DFT results

## gas-phase reaction Sn(OH)4 → Sn(OH)3 + OH
PBE0-D3(BJ) results
R(Sn-O_LG) in the reactant, LG = leaving group: 1.945 angstrom
overall Wiberg-Mayer bond order between the leaving ligand and the rest of the complex: 0.75
relaxed force constant of the bond that breaks: 346 N/m
net Bader charge on the leaving group in the reactant: -0.62 e
non-ZPE-corrected dissociation energy to fragments in their unrelaxed geometries: 376 kJ mol⁻¹

## gas-phase reaction SnCl(OH)3 → SnCl(OH)2 + OH
PBE0-D3(BJ) results
R(Sn-O_LG) in the reactant, LG = leaving group: 1.942 angstrom
overall Wiberg-Mayer bond order between the leaving ligand and the rest of the complex: 0.75
relaxed force constant of the bond that breaks: 341 N/m
net Bader charge on the leaving group in the reactant: -0.61 e
non-ZPE-corrected dissociation energy to fragments in their unrelaxed geometries: 367 kJ mol⁻¹

## gas-phase reaction SnH3(OtBu) → SnH3 + OtBu
PBE0-D3(BJ) results
R(Sn-O_LG) in the reactant, LG = leaving group: 1.969 angstrom
overall Wiberg-Mayer bond order between the leaving ligand and the rest of the complex: 0.73
relaxed force constant of the bond that breaks: 310 N/m
net Bader charge on the leaving group in the reactant: -0.64 e
non-ZPE-corrected dissociation energy to fragments in their unrelaxed geometries: 327 kJ mol⁻¹